Calculated properties

HISS run on tetragonal AlVPd₂ (P4/mmm) finished: density of states within about 0.2 eV of the Fermi level = 0.434 states/eV per atom, mean Fermi velocity = 4.120 10⁵ m/s
DFT (PBEsol) run on NaAg3ZrS4 (P-43m) finished: static dielectric constant = 7.2
HSEsol run on tetragonal VO (vanadium monoxide) (P4/nmm) finished: lowest optical phonon at the zone centre (negative if imaginary) = 56.52 cm⁻¹
SCAN run on hexagonal RbAlPH (P6₃mc), +3% biaxial strain in the (0001) plane finished: volume = 22.5 Å³ per atom